DFT results

YRhSi (space group P4/nmm, no. 129) / r2SCAN+rVV10 / density 6.54 g/cm³ / cohesive energy 6.06 eV/atom / states at Fermi level 0.418 per eV per atom
LaIrP (space group I41md) / r2SCAN / density 9.71 g/cm³ / cohesive energy 6.14 eV/atom / states at Fermi level 0.53 per eV per atom